Calculated properties

compound, space group, system, functional, remark, result
alpha-Ga2O3, R-3c, "(0001) surface, 6.8 Å film", DFT (PBE), -, average nearest-neighbour interatomic distance 1.887 Å; height difference between the highest and lowest nuclei in the film 4.561 Å; closest atom–atom distance 1.799 Å
monoclinic SnPtSe₄, "C2/m, No. 12", "2D slab, 2-layer", rev-vdW-DF2, -, electron affinity χ 5.0 eV
monoclinic Ta₂NbAl₉, "C2/m, No. 12", -, DFT-LDA, -, average volume per atom 15 Å^3/atom
tetragonal Mg₄TeSSe₂, "I4̄2m, No. 121", -, HSE06 hybrid DFT, -, computed bandgap energy 3.4 eV
(010) monoclinic Pt₂GeSi surface, "P2₁/m, No. 11", 3.7 Å thin film, DFT (PBE), -, average DOS within approximately ±0.2 eV of the Fermi level 0.633 states/eV per atom
(110) tetragonal RuFe₂Ni surface, "P4/mmm, No. 123", 4.2 Å thin film, r2SCAN meta-GGA, "doubtful: the cells may differ in a second way, such as a distortion that only some of them made, so their differences needn't come from the stated change", work function φ 4.8 eV
(110) tetragonal Na₃Cu₂F₅ surface, "I4/mmm, No. 139", 4.8 Å thin film, DFT (PBEsol), -, average nearest-neighbour interatomic distance 2.035 Å; height difference between the highest and lowest nuclei in the film 3.780 Å; closest atom–atom distance 1.895 Å
(010) orthorhombic W₃Mo surface, "Cmmm, No. 65", 8.9 Å thin film, DFT-LDA, -, average nearest-neighbour interatomic distance 2.654 Å; height difference between the highest and lowest nuclei in the film 6.534 Å; closest atom–atom distance 2.641 Å
Ba2Sr2MoRuO8, Amm2, -, r2SCAN meta-GGA, -, "hole effective mass mh* harmonically averaged over directions 1.883 m0; energy of mixing ΔE_mix (reference states: BaSrRuO₄ and BaSrMoO₄, both in space group I4mm) -84.54 meV/atom"
(112̄0) trigonal PtSeTe surface, "P3m1, No. 156", 9.8 Å thin film, DFT (PBE), -, surface energy per unit area 0.7 J m⁻²
tetragonal caesium aluminate, "I4₁/amd, No. 141", "mercury substitutional on aluminum, 1-in-8 doping, with -1% equibiaxial strain parallel to (001)", LAK, doubtful: it includes the strain energy of another functional's geometry, energy of substitution 10.7 eV
cubic KNaTiF₆, "F4̄3m, No. 216", "barium substitutional on potassium, 1 in every 4 substituted", LAK, doubtful: it includes the strain energy of another functional's geometry, energy of substitution -1.8 eV